{"formula": "Pt5NiCu6", "sg": "Immm", "xc": "WC", "density of states within about 0.4 eV of the Fermi level [states/eV per atom]": 1.216}
{"formula": "Fe3CoAl4", "sg": "P4/mmm", "case": "lead on the aluminum site (PbAl) (next to 4 Co and 4 Fe), 1 out of 16", "xc": "PBEsol", "density of states within about 0.4 eV of the Fermi level [states/eV per atom]": 0.941, "spin polarisation near the Fermi level [%]": -46.88, "net spin moment of the cell [μB]": 6.804, "largest spin moment on one atom [μB]": 0.747}